First-principles data

- vitreous InGaZnO$_4$, reaction Ga-O + H2 → Ga-H + H-O of one molecule with one Ga-O bond, at one 2.01 Å bond picked as typical, with the attacked Ga bonded to 5 O, and the leaving O to 2 Ga and 2 Zn at angles of 89°, 106° and 126° to the bond, with the molecule beside it, before it reacts: r²SCAN+rVV10 (remark: a learned potential made the glass; other bonds change too) Bader charge on the attacked Ga atom 1.88 e, Bader charge on the leaving O atom -1.30 e, Bader effective charge of the attacking H atom from the molecule 0.02 e, Bader effective charge of the H atom that undergoes transfer -0.05 e